{"compound": "amorphous In-Zn oxide (In:Zn = 1:5)", "system": "O atom (bonded to 2 In and 3 Zn; 3.88 Å from the defect) at an O vacancy holding two H (charge 0; as two H on metals; the missing O was bonded to 2 In and 2 Zn; nearest metals Zn at 1.9 Å, In at 2.2 Å, In at 2.5 Å, Zn at 2.7 Å and Zn at 3.6 Å)", "method": "DFT (r2SCAN)", "remark": "not checked against measurements; a learned potential made the glass; with the core hole its sign may differ", "O 1s XPS binding energy shift (initial-state approximation) referenced to the mean of all O sites in the defect-free film [eV]": 0.10, "initial-state ΔBE(O 1s) vs. the same atom without the defect [eV]": -0.21}
{"compound": "amorphous In-Zn oxide (In:Zn = 1:3)", "system": "O atom (bonded to 1 In and 3 Zn; to 1 In and 4 Zn without the defect; 3.28 Å from the defect) at an O vacancy holding one H (charge -1; as H on metal; the missing O was bonded to 1 In and 3 Zn; nearest metals Zn at 1.9 Å, Zn at 2.0 Å, Zn at 2.1 Å, In at 2.2 Å and Zn at 3.1 Å)", "method": "DFT (r2SCAN)", "remark": "not checked against measurements; a learned potential made the glass; it may ionize in a larger cell; metals trap two of the electrons, and in HSE06 such forms are almost never as stable as charge +1; without the cell's charged background, about 0.2 eV higher per unit of positive charge; with the core hole its sign may differ", "O 1s XPS binding energy shift (initial-state approximation) referenced to the mean of all O sites in the defect-free film [eV]": -0.62, "initial-state ΔBE(O 1s) vs. the same atom without the defect [eV]": -0.14}
{"compound": "amorphous 1:3:6 indium-gallium-zinc oxide", "system": "O atom (bonded to 1 In, 1 Ga and 1 Zn; 2.91 Å from the defect) at an O vacancy (charge +2; the missing O was bonded to 1 Ga and 2 Zn; nearest metals Zn at 2.3 Å, Zn at 2.4 Å, Ga at 2.5 Å, Zn at 2.9 Å and Ga at 3.0 Å)", "method": "DFT (r2SCAN)", "remark": "not checked against measurements; a learned potential made the glass; without the cell's charged background, about 0.2 eV higher per unit of positive charge; with the core hole its sign may differ", "O 1s XPS binding energy shift (initial-state approximation) referenced to the mean of all O sites in the defect-free film [eV]": -0.15, "initial-state ΔBE(O 1s) vs. the same atom without the defect [eV]": 0.19}
{"compound": "amorphous 3:1:1 indium-gallium-zinc oxide", "system": "O atom (bonded to 2 In, 1 Ga and 1 Zn; 2.86 Å from the defect) at an O vacancy holding two H (charge 0; as two H on metals; the missing O was bonded to 1 In and 2 Ga; nearest metals Ga at 2.0 Å, Ga at 2.2 Å, In at 2.7 Å, In at 3.4 Å and In at 3.6 Å)", "method": "DFT (r2SCAN)", "remark": "not checked against measurements; a learned potential made the glass; with the core hole its sign may differ", "O 1s XPS binding energy shift (initial-state approximation) referenced to the mean of all O sites in the defect-free film [eV]": -0.20, "initial-state ΔBE(O 1s) vs. the same atom without the defect [eV]": 0.18}
{"compound": "amorphous In-Ga-Zn oxide (In:Ga:Zn = 3:2:1)", "system": "O atom (bonded to 3 In and 1 Ga; 2.72 Å from the defect) at an O vacancy holding two H (charge +2; as one H on metal and a hydroxyl; the missing O was bonded to 2 In and 1 Ga; nearest metals In at 2.0 Å, In at 2.1 Å, Ga at 2.8 Å, Ga at 3.0 Å and Ga at 3.4 Å)", "method": "DFT (r2SCAN)", "remark": "not checked against measurements; a learned potential made the glass; without the cell's charged background, about 0.2 eV higher per unit of positive charge; with the core hole its sign may differ", "O 1s XPS binding energy shift (initial-state approximation) referenced to the mean of all O sites in the defect-free film [eV]": -0.16, "initial-state ΔBE(O 1s) vs. the same atom without the defect [eV]": 0.08}
{"compound": "amorphous gallium zinc oxide with an atomic Ga:Zn ratio of 2:1", "system": "O atom (bonded to 2 Ga and 1 Zn; 2.66 Å from the defect) at interstitial H (charge -1; as a hydroxyl; nearest metals Ga at 2.4 Å, Ga at 2.6 Å, Ga at 2.8 Å, Ga at 2.9 Å and Ga at 3.1 Å)", "method": "DFT (r2SCAN)", "remark": "not checked against measurements; a learned potential made the glass; metals trap two of the electrons; without the cell's charged background, about 0.2 eV higher per unit of positive charge; with the core hole its sign may differ", "O 1s XPS binding energy shift (initial-state approximation) referenced to the mean of all O sites in the defect-free film [eV]": -0.63, "initial-state ΔBE(O 1s) vs. the same atom without the defect [eV]": -0.30}
{"compound": "amorphous indium gallium oxide with an atomic In:Ga ratio of 1:1", "system": "O atom (bonded to 1 In and 2 Ga; to 1 In and 3 Ga without the defect; 1.51 Å from the defect) at an O vacancy (charge +2; the missing O was bonded to 1 In and 2 Ga; nearest metals Ga at 1.8 Å, Ga at 2.3 Å, In at 2.5 Å, In at 3.1 Å and In at 3.4 Å)", "method": "DFT (r2SCAN)", "remark": "not checked against measurements; a learned potential made the glass; without the cell's charged background, about 0.2 eV higher per unit of positive charge; with the core hole its sign may differ", "O 1s XPS binding energy shift (initial-state approximation) referenced to the mean of all O sites in the defect-free film [eV]": 0.14, "initial-state ΔBE(O 1s) vs. the same atom without the defect [eV]": -0.07}
{"compound": "amorphous gallium zinc oxide with an atomic Ga:Zn ratio of 1:5", "system": "O atom (bonded to 4 Zn; 3.19 Å from the defect) at interstitial H (charge -1; as H on metal; nearest metals Zn at 1.5 Å, Zn at 2.0 Å, Zn at 2.7 Å, Zn at 2.8 Å and Zn at 3.0 Å)", "method": "DFT (r2SCAN)", "remark": "not checked against measurements; a learned potential made the glass; usually not the lowest form at this charge; without the cell's charged background, about 0.2 eV higher per unit of positive charge; with the core hole its sign may differ", "O 1s XPS binding energy shift (initial-state approximation) referenced to the mean of all O sites in the defect-free film [eV]": -0.49, "initial-state ΔBE(O 1s) vs. the same atom without the defect [eV]": -0.30}